gaseous Mo(NH2)2Cl2 / ωB97M-V//ωB97X-D3(BJ) / ground-state multiplicity: 3
gaseous Co(acac)(C2H4)⁺, cation of: (acetylacetonato)(ethylene)cobalt / ωB97M-V//ωB97X-D3(BJ) / ground-state multiplicity: 4
gaseous Ir(SiHCl2)Cl2 / ωB97M-V//ωB97X-D3(BJ) / ground-state multiplicity: 3
gaseous RhO(hfac)(CO), hfac: hexafluoroacetylacetonate / ωB97M-V//ωB97X-D3(BJ) / ground-state multiplicity: 3
gaseous In(NMe3)⁻, in loosely held pieces, anion of: (trimethylamine)indium / ωB97M-V//ωB97X-D3(BJ) / ground-state multiplicity: 3
gaseous Co((CH3)3CNH)(acac), acac: acetylacetonate / ωB97M-V//ωB97X-D3(BJ) / ground-state multiplicity: 4
gaseous CoCl2(thf)⁻, in loosely held pieces, anion of: dichloro(tetrahydrofuran)cobalt / ωB97M-V//ωB97X-D3(BJ) / ground-state multiplicity: 3
gaseous MnEt(CO)5⁺, cation of: pentacarbonyl(ethyl)manganese / ωB97M-V//ωB97X-D3(BJ) / ground-state multiplicity: 2
gaseous NiH(iPr-amd)⁺, cation of: (N,N'-diisopropylacetamidinato)hydridonickel / ωB97M-V//ωB97X-D3(BJ) (remark: a ground state's spin is unsure) / ground-state multiplicity: 4
gaseous Mn(CH3CH2O)Cp / ωB97M-V//ωB97X-D3(BJ) / ground-state multiplicity: 6
gaseous Ir(NH2NH)Cl2 / ωB97M-V//ωB97X-D3(BJ) / ground-state multiplicity: 1